First-principles data

compound & case & functional & remark & result \\
\hline
bare rutile SnO2(110) & ordered monolayer of the carboxylic acid C12H24O3 (R-COOH → RCOO* + H*, R = 11-hydroxyundecyl, H* on a surface anion), 2.33 molecules per nm², 1 per cell & r2SCAN+rVV10 on rev-vdW-DF2 geometries & this kind of calculation missed its lab check; sensitive to the slab's thickness; such changes were mostly too negative & work function change upon coating (vacuum level shift, no band bending) -1.86 eV \\
bare WC(0001), ending in W & ordered monolayer of the phosphonic acid C6H7O3P (R-PO(OH)2 → RPO3H* + ½ H2, R = phenyl), 3.9 molecules per nm², 2 per cell & r2SCAN+rVV10 on rev-vdW-DF2 geometries & this kind of calculation missed its lab check; such changes were mostly too negative & coating-induced work function change -3.02 eV \\
H-passivated diamond(111) surface, with every outermost C atom capped by one H & ordered monolayer of the alkene C10H20 (C-H* + R-CH=CH2 → C-CH2CH2R*, R = octyl), molecular coverage 4.56 nm⁻², 1 per periodic cell & BEEF-vdW on rev-vdW-DF2 geometries & this kind of calculation missed its lab check; such changes were mostly too negative & work function change upon coating (vacuum level shift, no band bending) -0.42 eV \\
clean NiAl(110) surface & ordered monolayer of the phosphonic acid C8H19O3P (R-PO(OH)2 → RPO3* + H2, R = octyl), molecular coverage 4.33 nm⁻², 1 per periodic cell & r2SCAN+rVV10 on rev-vdW-DF2 geometries & this kind of calculation missed its lab check; such changes were mostly too negative & coating-induced work function change -2.19 eV \\